{"formula": "quartz (silicon dioxide)", "sg": "P3221", "case": "S atom occupying an O lattice site complexed with a F atom occupying an O lattice site (SO–FO), charge 0, spin 1/2, about C1 symmetry, nucleus: S with 2 Si at 2.07 to 2.11 Å, part of the defect, 2.11 Å from the atom with the most spin", "xc": "HSE06", "remark": "this charge is never the stable one", "³³S quadrupolar coupling constant CQ [MHz]": 21.5, "asymmetry parameter η": 0.37, "site spin magnetisation (Voronoi-cell integration) [electrons]": 0.132, "s-orbital spin population in the atom's PAW sphere [electrons]": 0.004, "p-orbital spin population in the atom's PAW sphere [electrons]": 0.089, "d-orbital spin population in the atom's PAW sphere [electrons]": 0.001}
{"formula": "aluminium nitride (AlN)", "case": "S atom occupying a N lattice site complexed with a B atom occupying an Al lattice site (SN–BAl), charge 0, spin 1/2, about Cs symmetry, nucleus: S with 3 Al at 2.18 to 2.21 Å, part of the defect, 2.52 Å from the atom with the most spin", "xc": "HSE06", "remark": "this charge is never the stable one", "³³S quadrupolar coupling constant CQ [MHz]": 6.54, "asymmetry parameter η": 0.24, "site spin magnetisation (Voronoi-cell integration) [electrons]": 0.015, "p-orbital spin population in the atom's PAW sphere [electrons]": -0.001, "d-orbital spin population in the atom's PAW sphere [electrons]": 0.004}